First-principles data

| compound | space group | functional | bulk modulus K [GPa] |
|---|---|---|---|
| trigonal BiGeTe<sub>3</sub> | P-31m, No. 162 | r²SCAN+rVV10 | 24 |
| hexagonal CaPdP | P-6m2, No. 187 | DFT-r2SCAN | 87 |
| cubic Pd<sub>5</sub>Cu<sub>5</sub>B<sub>2</sub> | F-43m, No. 216 | DFT-r2SCAN | 189 |
| orthorhombic HfNb<sub>4</sub>In | Cmmm, No. 65 | DFT-r2SCAN | 137 |
| monoclinic LaAu<sub>3</sub>Si<sub>2</sub> | C2/m, No. 12 | DFT-r2SCAN | 97 |
| Ag2MgGaTe4 | I-4 | r²SCAN+rVV10 | 46 |
| KBC9N3F5 | P21/c | DFT-r2SCAN | 11 |
| Mg6RhAg2 | P-3m1 | DFT-r2SCAN | 63 |
| monoclinic Ga<sub>4</sub>SnSe<sub>7</sub> | Pc, No. 7 | r²SCAN+rVV10 | 33 |
| YAsS | Pnma | DFT-r2SCAN | 88 |
| orthorhombic Ca<sub>2</sub>MnWN<sub>4</sub> | Pmn2<sub>1</sub>, No. 31 | DFT-r2SCAN | 101 |
| TiVPtZn | F-43m | DFT-r2SCAN | 174 |